First-principles data

According to r2SCAN+rVV10, NaAuSnTe2 (P2/c) has an E_form of -0.43 eV/atom.